Simulation summary

Formula & Symmetry & Case & Functional & Remark & Change in unrelaxed cleavage energy per Ru atom with respect to the pristine crystal [eV] & Maximum traction under rigid separation (estimated at the r2SCAN peak-traction opening) [GPa] & Peak traction change Δσ$_{max}$/σ$_{max}$,0 relative to the pure crystal (estimated at the r²SCAN peak opening) [%] \\
\hline
TaN & P-6m2 & cleavage through a sheet of Ru on Ta sites in the (10-10) plane, WC-type structure, 2.95 Ru per nm² or 1 per 4 primitive cells of the plane, neutral cell, cut between atomic planes 1.70 Å apart, with N outermost on one side and Ta on the other & PBEsol on rescaled r2SCAN geometries & not checked against measurements; may be of another magnetic state & -2.38 & 51.7 & -17.9 \\